When monoclinic Se5S (No. 13) is calculated with r2SCAN, the DOS effective mass of electrons mde is 1.08 m_0, the lightest principal electron mass is 0.22 m_0, the heaviest principal electron mass is 4.60 m_0, the energy of the next band above the CBM at the same k-point, relative to the CBM is 0.26 eV, the m*_DOS,h is 0.60 m_0 and the lowest hole effective mass in any crystal direction is 0.14 m_0. We ran r2SCAN on B2 ScZn (Pm-3m) and found that its Drude plasma frequency calculated with r2SCAN is 4.75 eV, its electrical resistivity of a square nanowire 8 nm wide at room temperature (r2SCAN) is 30.8 micro-ohm cm, its ρph(77 K) from Ziman's formula with r2SCAN is 3.23 micro-ohm cm, its r2SCAN phonon-limited TCR at room temperature is 0.36 % per K, its Drude relaxation time at room temperature is 10.6 fs and its ratio of the largest to the smallest principal resistivity calculated with r2SCAN is 1.